[HSE12s] Sr2Ag2In in C2/c, (010) surface, 9.1 Å film: calculated band gap = 0.00 eV
[SOGGA] Co₅Ni₂, film, in (001) orientation,, parent-cubic {210} orientation, thickness of about 11 Å, with replacement of the outermost cobalt by ruthenium: net moment = 1.35 μB per atom
[HSE06+D3(BJ)] GeS2 in P42/nmc, Br substituting for S, 1 in 16: calculated widest gap near the Fermi level = 1.649 eV, calculated gap between filled and empty levels = 0.000 eV [expt.: undoped GeS2 (amorphous): optical gap = 3.07 eV]
[SCAN] rock-salt ZnO, Nb_Zn defect, 1-in-16 replacement (remark: doubtful: the moment doesn't fit the electron count, so bands are partly filled on this k-mesh): net spin moment of the cell = 2.132 μB, largest spin moment on one atom = 1.681 μB